Simulation summary

A pair made of a C-on-O substitution and a La-on-Hf substitution (C_O–La_Hf) in monoclinic HfO2 [P21/c, monoclinic] (charge -2, spin 1/2, on the O site with 4 Hf at a mean 2.20 Å, about C1 symmetry, nucleus: O with 2 Hf at 1.97 to 2.05 Å and 1 La at 2.27 Å, 4.43 Å from the atom with the most spin) was studied in HSE06 hybrid DFT, where its net p-electron spin within the atom's projector augmented-wave sphere equals 0.010 electrons. A Na-on-Al substitution (Na_Al) in sapphire (Al2O3) (charge +1, spin 3/2, about C3 symmetry, nucleus: O with 3 Al at 1.86 to 1.96 Å and 1 Na at 2.12 Å, with the most spin, mean of 3 alike) was studied in HSE06 hybrid DFT (remark: the ground state is unsure), where its net p-electron spin within the atom's projector augmented-wave sphere equals 0.524 electrons. Within HSE06 hybrid DFT, B on Si's site next to interstitial Li in alpha-quartz SiO2 [P3221] (charge +1, spin 1/2, about C1 symmetry, nucleus: O with 2 Si at 1.60 to 1.62 Å, 2.61 Å from the atom with the most spin) is found to have a net p-electron spin within the atom's projector augmented-wave sphere of 0.016 electrons. Ca on Ga's site next to Cd on Ga's site in wurtzite GaN [P63mc] (charge +1, spin 3/2, about C1 symmetry, nucleus: N with 2 Ga at 1.91 Å, 1 Cd at 2.16 Å and 1 Ca at 2.25 Å, 3.83 Å from the atom with the most spin) was studied in HSE06 hybrid DFT (remark: a state with opposed spins is lower; the ground state is unsure), where its net p-electron spin within the atom's projector augmented-wave sphere equals 0.467 electrons. S on N's site next to Zn on Al's site in wurtzite AlN [P63mc] (charge +1, spin 1/2, about Cs symmetry, nucleus: N with 3 Al at 1.85 to 1.89 Å and 1 Zn at 1.91 Å, 3.36 Å from the atom with the most spin, mean of 2 alike) was studied in HSE06 hybrid DFT, where its net p-electron spin within the atom's projector augmented-wave sphere equals 0.037 electrons. A pair made of a C-on-O substitution and a Ti-on-Zr substitution (C_O–Ti_Zr) in monoclinic ZrO2 [P21/c, monoclinic] (charge -1, spin 1/2, on the O site with 4 Zr at a mean 2.21 Å, about C1 symmetry, nucleus: O with 3 Zr at 2.10 to 2.23 Å and 1 Ti at 2.42 Å, 2.66 Å from the atom with the most spin) was studied in HSE06 hybrid DFT (remark: this charge is never the stable one), where its net p-electron spin within the atom's projector augmented-wave sphere equals 0.018 electrons. Within HSE06 hybrid DFT, a Co-on-Si substitution (Co_Si) in Si2N2O [Cmc21, orthorhombic] (charge -1, spin 2, about C1 symmetry, nucleus: O with 1 Si at 1.59 Å and 1 Co at 1.79 Å, 1.79 Å from the atom with the most spin) is found to have a net p-electron spin within the atom's projector augmented-wave sphere of 0.150 electrons. Within HSE06 hybrid DFT, a pair made of an O-on-N substitution and a vacant B site (O_N–Vac_B) in c-BN (charge -1, spin 1/2, about Cs symmetry, nucleus: N with 3 B at 1.47 to 1.49 Å, 2.74 Å from the atom with the most spin, mean of 2 alike) is found to have a net p-electron spin within the atom's projector augmented-wave sphere of 0.068 electrons. A pair made of a Ca-on-Y substitution and a vacant O site (Ca_Y–Vac_O) in cubic Y2O3 [Ia-3, cubic] (charge 0, spin 1/2, on the Y site with 6 O at a mean 2.28 Å, about C1 symmetry, nucleus: O with 4 Y at 2.25 to 2.32 Å, 4.54 Å from the atom with the most spin) was studied in HSE06 hybrid DFT, where its net p-electron spin within the atom's projector augmented-wave sphere equals 0.010 electrons. Within HSE06 hybrid DFT, a pair made of an Y-on-Ti substitution and the H interstitial (Y_Ti–H_i) in anatase TiO2 [I41/amd, tetragonal] (charge +1, spin 1/2, about Cs symmetry, nucleus: Ti with 6 O at 1.83 to 2.13 Å, 2.13 Å from the atom with the most spin) (remark: a lower, rearranged state exists) is found to have a net p-electron spin within the atom's projector augmented-wave sphere of -0.003 electrons and a N_d↑ − N_d↓ in the atom's PAW sphere of -0.018 electrons. Within HSE06 hybrid DFT, a pair made of a Li-on-Zn substitution and a vacant Zn site (Li_Zn–Vac_Zn) in wurtzite ZnO (charge -1, spin 1, about C1 symmetry, nucleus: O with 3 Zn at 2.00 to 2.02 Å, 3.68 Å from the atom with the most spin) is found to have a net p-electron spin within the atom's projector augmented-wave sphere of 0.679 electrons. Within HSE06 hybrid DFT, Be on Ga's site next to In on Ga's site in beta-Ga2O3 [C2/m] (charge 0, spin 1/2, on the Ga site with 4 O at a mean 1.84 Å and the Ga site with 6 O at a mean 2.00 Å, about C1 symmetry, nucleus: O with 1 Be at 1.84 Å, 1 Ga at 2.10 Å and 1 In at 2.22 Å, with the most spin) is found to have a net p-electron spin within the atom's projector augmented-wave sphere of 0.707 electrons. A pair made of a C-on-Si substitution and a Ge-on-Si substitution (C_Si–Ge_Si) in β-Si3N4 (charge -1, spin 1/2, about C1 symmetry, nucleus: N with 1 C at 1.44 Å and 2 Si at 1.75 to 1.76 Å, 1.44 Å from the atom with the most spin) was studied in HSE06 hybrid DFT, where its net p-electron spin within the atom's projector augmented-wave sphere equals 0.016 electrons. Within HSE06 hybrid DFT, a Mo-on-Ti substitution (Mo_Ti) in antiferrodistortive SrTiO3 (charge +1, spin 1/2, about C1 symmetry, nucleus: O with 1 Mo at 1.86 Å, 1 Ti at 2.14 Å and 2 Sr at 2.69 to 2.73 Å, 1.86 Å from the atom with the most spin) (remark: some of the distortion may be the host's own) is found to have a net p-electron spin within the atom's projector augmented-wave sphere of -0.021 electrons. A pair made of a Na-on-Mg substitution and a vacant Mg site (Na_Mg–Vac_Mg) in B1 MgO (charge -1, spin 1, about C2v symmetry, nucleus: O with 5 Mg at 2.02 to 2.07 Å, 3.08 Å from the atom with the most spin, mean of 2 alike) was studied in HSE06 hybrid DFT, where its net p-electron spin within the atom's projector augmented-wave sphere equals 0.056 electrons. A Mn-on-La substitution (Mn_La) in hexagonal La2O3 [P-3m1, trigonal] (charge -1, spin 5/2, about C3v symmetry, nucleus: O with 5 La at 2.43 to 2.81 Å, 3.4 Å from the atom with the most spin, mean of 3 alike) was studied in HSE06 hybrid DFT, where its net p-electron spin within the atom's projector augmented-wave sphere equals 0.007 electrons.